Computed values

a TiC(001)/P4mm-KNbO$_{3}$(001)/TiC(001) capacitor under short-circuit boundary conditions (16 cation planes thick, ending in NbO2 below and KO above, rock-salt TiC strained to fit the film, abrupt single-domain model, polarized toward the top interface) was studied in TASK on r2SCAN+rVV10 geometries (remark: not checked against measurements; the electrode is strained by up to 8.1%; sensitive to the k-mesh; carriers spilled into the film in r2SCAN+rVV10, so barriers and fields reflect a pinned band edge, not the interface), where its electric field across the film thickness (negative when opposing the polarisation) equals -2.5 MV/cm. cyclo[CH(O)CH$_{2}$CHCHCHCH]_ad + O_ad → cyclo[CH(O)CHCHCHCHCH]_ad + OH_ad on the (111) surface of Rh was studied in RPBE//rev-vdW-DF2 (remark: not checked against measurements), where its surface reaction energy ΔE, each adsorbate in its own cell equals -0.10 eV. Within ωB97M-V/C-PCM//B3LYP-D4, SiH(SiH$_{3}$)$_{2}$-H + H2O (aqueous Si–H cleavage, H$_{3}$PO$_{4}$-assisted, Si cluster model) (microsolvated by 3 additional H2O, c(etchant) = 1 mol/L, direct path without an adduct) (remark: this method missed its lab check; the change with temperature is unreliable) is found to have a log10 of the Eyring rate constant per bond (s⁻¹) at 80 °C and 1 M etchant of -9.8 and a log10 of the Eyring rate constant per bond (s⁻¹) at 160 °C and 1 M etchant of -7.4. Within r2SCAN-D4//ωB97X-D3(BJ), gaseous HfCp2(OMe)⁻ (singlet, anion of: bis(cyclopentadienyl)(methoxo)hafnium) (remark: more diffuse functions might bind the anion more; the ion is at best metastable) is found to have an E(triplet) − E(singlet) of 0.31 eV. Within HSE06 on r2SCAN geometries, an extra In atom in amorphous SiOₓ with x = 1.5 (charge +3, Fermi level at mid-gap, mean over cells' lowest sites) (remark: not checked against measurements; the glass is a bond-switching model) is found to have an insertion energy relative to an isolated In atom of 3.68 eV. Within RPBE + harmonic transition-state theory on rescaled rev-vdW-DF2 geometries and vibrations, N out-diffusion at the Cu(111) surface (2.0 N atoms/nm², from the lowest-energy site at a depth of 2.15–4.3 Å to the lowest-energy site within 2.15 Å below the surface) is found to have a log₁₀[k(200 °C)/s⁻¹] of -0.8, a log₁₀[k(300 °C)/s⁻¹] of 1.6 and a log₁₀[k(400 °C)/s⁻¹] of 3.3. the 180° DW on (010) in o-HfO$_{2}$ (Pca21) (with the tetragonal pattern reversed and the polar layers shifted by half a cell, strained across the polar axis by 0% along a and -3% along b) was studied in HSE06 on r2SCAN+rVV10 geometries (remark: not checked against measurements), where its calculated energy gap (of a single domain, on the supercell's k-mesh) equals 6.07 eV, its calculated energy gap (with the walls, on the supercell's k-mesh) equals 5.18 eV, its E$_{VBM}$ − E$_{VBM}$(single domain) equals 0.61 eV and its CBM relative to the single-domain CBM equals -0.28 eV. The reaction La(acac)* + Cl* + Hacac(g) → La(acac)2* + HCl(g) at a top La atom (originally bonded to 8 Cl) on LaCl$_{3}$(10$\bar{1}$0) (A = 1.96 nm² per surface cell) was studied in RPBE//r2SCAN+rVV10 (remark: not checked against measurements), where its reaction energy for uptake of the ligand equals 0.41 eV. A Si atom (in a molecule with no bond to the surface; bonded to 2 N and 2 C) of intact adsorbed SiMe2(NMe2)2 on amorphous SiO$_{2}$ surface at a coverage of 4.1 OH per nm² (surface coverage 0.69 nm⁻²) was studied in r2SCAN ΔSCF on r2SCAN+rVV10 geometries (remark: its lab check passed, but had no case like this; one small patch, and a learned potential made the glass; the surface is metastable, as it has a lower form), where its Si 2p3/2 binding energy (referenced to the vacuum level of the adsorbate-free surface, calibrated to one measured line) equals 106.87 eV, its Si 2p3/2 core-level shift with respect to the substrate line equals -1.99 eV, its initial-state Si 2p3/2 chemical shift referenced to the substrate signal equals -1.63 eV and its Si 2p3/2 final-state shift vs. the substrate line equals -0.36 eV. Within scalar-relativistic r2SCAN, the hydrogen–lanthanum neutral-atom pair in isolation (lowest-energy state found, μ > 0 for La(δ+) polarity) is found to have an electric dipole moment at an internuclear distance of 0.25 Å of 0.88 D, an electric dipole moment at an internuclear distance of 0.3 Å of 1.04 D, an electric dipole moment at an internuclear distance of 0.35 Å of 1.24 D, an electric dipole moment at an internuclear distance of 0.4 Å of 1.38 D, an electric dipole moment at an internuclear distance of 0.45 Å of 1.21 D and an electric dipole moment at an internuclear distance of 0.5 Å of 0.15 D. Within PBE0-D3(BJ)//ωB97X-D3(BJ), the gas-phase dissociative ionization e⁻ + Ni(CO)3(PMe3) → Ni(CO)2(PMe3) + CO⁺ + 2 e⁻ (remark: not checked against measurements) is found to have a thermochemical threshold at 0 K of 15.29 eV. A surface Ru atom (bonded to 9 Ru, and to Cl of the adsorbate; level with the adsorbate-free surface's top heavy atom; one of 7 alike) beside the adsorbed product of the step MoOCl4 → MoOCl3* + Cl* on bare Ru(0001) slab (surface coverage 0.99 nm⁻²) was studied in r2SCAN on r2SCAN+rVV10 geometries (remark: the product may have lower forms), where its Q$_{Bader}$ of Ru (ground state) equals 0.06 e, its Q$_{Bader}$ of Ru (final state, incl. core-hole charge) equals -0.22 e and its spread of the Ru 3d5/2 initial-state shifts across like atoms (highest minus lowest) equals 0.10 eV. The (V$_\text{Si}$ + F$_\text{i}$) complex in zinc-blende SiGe (ordered-alloy cell, N↑ − N↓ equivalent to 0 μB with defect charge +1 and 1 μB with defect charge 0) was studied in HISS (remark: the same atoms are lower as another defect; such values missed their lab check), where its E$_{em}$ for electron capture at q = +1 (vertical, if radiative) equals 0.71 eV, its E$_{abs}$ for electron photoemission to the conduction band from q = 0 (vertical) equals 1.08 eV, its vertical PL energy, valence band hole captured by the defect at q = 0 equals 0.27 eV and its vertical photoionization energy for hole emission from charge state +1 equals 0.64 eV. An H atom (neighbours Zn at 1.73 Å (which has 3 O), Zn at 1.78 Å (3 O); nearest O at 2.88 and 2.93 Å) at interstitial H (charge -1; as H on metal; nearest metals Zn at 1.7 Å, Zn at 1.8 Å, Zn at 3.5 Å, Ga at 3.6 Å and In at 3.7 Å) in underdense amorphous InGaZnO$_{4}$ of density 5.24 g/cm³ was studied in LAK on r2SCAN geometries (remark: such values missed their lab check, which had only other elements; a learned potential made the glass; usually not the lowest form at this charge; includes a lasting rearrangement of the glass), where its ²H quadrupole coupling constant C_Q equals 0.064 MHz and its EFG tensor asymmetry equals 0.08. CHNC* → CH* + CN* on Ni-terminated δ-Ni$_{2}$Si(100) (b < a < c) was studied in RPBE//rev-vdW-DF2 (remark: not checked against measurements), where its surface reaction energy ΔE, each adsorbate in its own cell equals -0.42 eV. Within HSE06 on r2SCAN+rVV10 geometries, a free-standing (001) slab of monoclinic (P21/c) Hf$_{0.5}$Zr$_{0.5}$O$_{2}$ with 6 cation layers (alternating Hf and Zr planes, 1 O replaced by NH per 27 Å² cell on each surface) (remark: not checked against measurements; sensitive to the arrangement of H; the k-mesh can miss a band edge) is found to have a surface ionization potential on the side where the vacuum level lies higher of 6.08 eV, an IP (surface with the lower vacuum level) of 5.96 eV, a higher-vacuum-level-side electron affinity of 2.15 eV, an E$_{EA}$ on the low-vacuum-level side of the slab of 2.02 eV and a calculated energy gap (counting any surface states) of 3.93 eV. Within DFT (r2SCAN), a Ga atom (with a share of the trapped electrons; neighbours O at 1.85, 1.87 and 1.90 Å; nearest metal In at 2.57 Å; 3.33 Å from the defect) at interstitial H (charge -1; as a hydroxyl; nearest metals Ga at 2.4 Å, Ga at 2.5 Å, Zn at 2.6 Å, Zn at 2.7 Å and In at 2.8 Å) in amorphous In-Ga-Zn oxide (In:Ga:Zn = 1:3:2) (remark: not checked against measurements; a learned potential made the glass; metals trap two of the electrons, and in HSE06 such forms are almost never as stable as charge +1; without the cell's charged background, about 0.2 eV higher per unit of positive charge; with the core hole its sign may differ) is found to have an initial-state contribution to the Ga 1s binding energy shift from the average over Ga atoms in the defect-free film of 0.16 eV and an initial-state contribution to the Ga 1s binding energy shift, referenced to the same atom with no defect present of 0.34 eV. Within r2SCAN ΔSCF, a Ru atom (bonded to 11 Ru at 2.55 to 2.75 Å; 2.6 Å from the defect's centre; 2.1 Å into the electrode from the electrode's outer plane) at a Ru vacancy (4.2 Å into the electrode from the electrode's outer plane) in a stack of amorphous SiO$_{2}$ sandwiched between Ru(0001) electrodes with 1.1 additional O atoms/nm² (remark: atoms' shifts narrowly missed their lab check; one small model of the interface) is found to have a Ru 3d binding energy shift with respect to the same atom without the defect of -0.15 eV. Within r2SCAN-D4//ωB97X-D3(BJ), the gas-phase reaction Zn(CH$_{3}$)$_{2}$ + CH$_{3}$OH → Zn(CH$_{3}$O)(CH$_{3}$) + CH$_{4}$ is found to have a heat of reaction ΔH at 298 K of -64.7 kJ/mol. Within r2SCAN-D4//ωB97X-D3(BJ), the gas-phase dissociative electron attachment e⁻ + BCl2(OtBu) → BCl2 + OtBu⁻ (remark: not checked against measurements) is found to have a thermochemical threshold at 0 K of 3.75 eV. The reaction N-H* + HfCpCl3 → N-Hf(C5H5)Cl2* + HCl (HfCpCl3 = trichloro(cyclopentadienyl)hafnium) at a full inhibitor layer of acetic acid (bound by AcOH + NH2* → C2H3O2* + NH3; 4.3 per nm²), less one molecule per cell, on a-Si$_{3}$N$_{4}$ with an areal density of 4.3 per nm² for NH$_{2}$ and 4.3 per nm² for NH (slab cell with a surface area of 1.16 nm²) was studied in HSE06-D3(BJ)//r2SCAN+rVV10 (remark: not checked against measurements; its edge-sharing tetrahedra may be unusually reactive; one patch of a glass that a learned potential made; the slab has a lower form), where its apparent barrier (transition state vs. separated reactants) equals 0.17 eV, its energy barrier with respect to the adsorbed state equals 1.70 eV, its change in transition-state energy due to the inhibitor (inhibited − uninhibited, most favorable site on each) equals 1.04 eV, its reaction energy with the products still adsorbed, referenced to the separated reactants equals 0.15 eV and its ΔE$_{rxn}$ (separated reactants → separated products) equals -0.17 eV. the aqueous half-reaction [Cu(CH3O3S)(H2O)5]⁺ + e⁻ ⇌ [Cu(CH3O3S)(H2O)3] + 2 H2O (ligand, in any protonation state: methanesulfonate) was studied in r2SCAN-D4/SMD//B3LYP-D4 with no outer waters and a literature proton hydration energy (remark: the same calculation in ωB97M-V/SMD missed its lab check; the method's mean absolute error on like measurements is 0.26 V), where its standard reduction potential vs. SHE equals 0.19 V. Within B3LYP-D4/C-PCM with no outer waters, the aqueous [Zn(CH$_{2}$N$_{5}$)(H$_{2}$O)$_{5}$]⁺ ion (octahedral, singlet, ligand bound by 1 ring N; ligand, in any protonation state: 5-aminotetrazolate) is found to have an O-H bond distance (most positive H) of 0.971 Å, a ZPE of 462.7 kJ/mol and a zinc coordination number (CN) of 6. indium interstitial in amorphous Ti$_{37}$Al$_{27}$C$_{36}$ (initial guess: largest voids, structure relaxed, mean across sites) was studied in DFT (r2SCAN) (remark: a learned potential made the glass), where its m_In at the transition state (TS) of the lowest-barrier hop equals 0.0 μB and its closest-atom distance from In at the transition state of the lowest-barrier diffusion hop equals 2.53 Å.